First-principles data

amorphous Al2O3 with 7.2 OH per nm², Hf atom (bonded to 4 Cl, and to 3 O of the surface) of intact adsorbed HfCl4, coverage 0.90 per nm²; HSE06 ΔSCF on r2SCAN+rVV10 geometries (remark: its lab check passed, but had no case like this; one small patch, and a learned potential made the glass; the surface is metastable, as it has a lower form; its calibration, in a metal, may not carry over; a bond of the surface opens; less sure for a transition metal in a compound); core-level Hf 4f7/2 binding energy (from the vacuum level of the adsorbate-free surface, calibrated to one measured line) 22.40 eV
gaseous PtCl4, name: platinum tetrachloride; ωB97X-D3(BJ); zero-point energy 0.142 eV; highest harmonic wavenumber 420 cm-1
low-density non-crystalline InGaZnO₄ (mass density 5.24 g/cm³), O atom (of a hydroxyl; neighbours Ga at 1.89 Å (which has 4 O), Zn at 1.97 Å (4 O); H at 0.966 Å; 0.97 Å from the defect) at an O vacancy holding two H (charge +2; as one H on metal and a hydroxyl; the missing O was bonded to 2 Ga and 1 Zn; nearest metals Ga at 1.7 Å, Ga at 1.9 Å, In at 4.0 Å, Ga at 4.0 Å and Zn at 4.2 Å); r2SCAN (remark: such values missed their lab check; a learned potential made the glass); quadrupole coupling C_Q of ¹⁷O 7.70 MHz; field-gradient asymmetry η 0.75
amorphous mixed oxide of indium, gallium and zinc in the atomic proportions 4:1:1, O atom (neighbours Ga at 1.90 Å (which has 6 O), Zn at 1.96 Å (5 O), In at 2.02 Å (5 O); 3.18 Å from the defect) at an O vacancy (charge +2; the missing O was bonded to 3 In and 1 Zn; nearest metals In at 2.4 Å, In at 2.6 Å, Zn at 2.6 Å, In at 2.7 Å and In at 3.3 Å); r2SCAN (remark: such values missed their lab check; a learned potential made the glass); quadrupole coupling C_Q of ¹⁷O -4.99 MHz; field-gradient asymmetry η 0.80
bare Mo(110), C atom (in C6H5S; bonded to 2 C and S, and to Mo of the surface) of reacted PhSH (split into C6H5S (on Mo) and H (on Mo)), coverage 0.89 per nm²; PBEsol ΔSCF on r2SCAN+rVV10 geometries (remark: not checked against measurements; other products may be lower); core-level C 1s binding-energy shift (relative to C bonded to 2 C and S in gaseous PhSH, after adding the adsorbate-free surface's work function) -1.88 eV
surface reaction CH₂C(O)O_ads → CH₂_ads + CO₂_ads over Co(0001); optB88-vdW//rev-vdW-DF2 (remark: the same calculation in rev-vdW-DF2 missed its lab check); activation barrier from the adsorbed reactant 0.73 eV
a-HfO₂ with a surface OH coverage of 6.7 per nm², reaction HfCl4 → HfCl3* + Cl* at a full inhibitor layer of 3-hexyne (bound by hexyne + H* → C6H11*; 2.5 per nm²), 1.19 nm² cell, gas at 10 Pa; transition-state theory on r2SCAN+rVV10 (remark: not checked against measurements; a lower path may exist; from a constrained structure, not a true saddle; includes a rearrangement of the surface; one patch of a glass that a learned potential made; the product can fall back, so it assumes a further step that takes 1 s; the top may be a constrained point on the way into the layer; with estimated vibrations); log10 of the net rate per site in s⁻¹, ignoring competing reactions (150 °C) -6.8; log10 of the net rate per site in s⁻¹, ignoring competing reactions (250 °C) -4.4; log10 of the net rate per site in s⁻¹, ignoring competing reactions (350 °C) -4.7
amorphous Al₂O₃ film on a β-Ga₂O₃(2̄01) substrate, Al atom (bonded to 4 O at 1.74 to 1.79 Å; 3.5 Å from the defect's centre; 3.7 Å into the amorphous Al2O3 from the interface) at an O vacancy (charge +2; 5.4 Å into the amorphous Al2O3 from the interface) in a stack; PBEsol ΔSCF on HSE06 geometries (remark: atoms' shifts narrowly missed their lab check; one small model of the interface; the glass has partly ordered; includes a wider rearrangement of the stack; atoms move off their sites; the frozen core made Al's shifts 12% off in test molecules); core-level Al 2p binding-energy shift (relative to the same atom without the defect) 0.34 eV; initial-state part of the Al 2p shift (relative to the same atom without the defect) 0.38 eV; final-state (screening) part of the Al 2p shift (relative to the same atom without the defect) -0.04 eV
amorphous mixed oxide of indium, gallium and zinc in the atomic proportions 5:1:6, O atom (bonded to 2 In and 2 Zn at 1.93 to 2.25 Å), defect-free, quenched sample 1; r2SCAN (remark: such values missed their lab check; a learned potential made the glass); quadrupole coupling C_Q of ¹⁷O 2.18 MHz; field-gradient asymmetry η 0.36
the reaction Ta(NH2)F2* → Ta(HF)(NH)F* on N-terminated ε-TaN(10-11); r2SCAN+rVV10//rev-vdW-DF2 (remark: this method puts whole depositions too far uphill); reaction energy (each species adsorbed separately) 1.78 eV
otherwise hydrogen-covered silicon (111) face, band of the Si-H stretch of SiH bonded to three Si (one mode per cell) at the reacting site after the step SiH4(g) → SiH3* + H* (at two neighbouring top atoms (bare Si and bare Si)), 1.2 nm² cell; PBEsol (remark: the product may have lower forms); harmonic wavenumber 2085 cm-1
alpha-quartz SiO₂, (Va_O–C_Si) defect complex, charge +1, spin 1/2, about C1 symmetry, nucleus: O with 1 C at 1.28 Å and 1 Si at 1.71 Å, 4.05 Å from the atom with the most spin; PBEsol on HSE06 geometries (remark: this charge is never the stable one); isotropic ¹⁷O hyperfine coupling a -5.08 MHz; axial ¹⁷O hyperfine coupling b (A∥ = a + 2b) -0.52 MHz; quadrupole coupling eQVzz/h of ¹⁷O -8.74 MHz; net spin on the atom (in its Voronoi cell) 0.010 electrons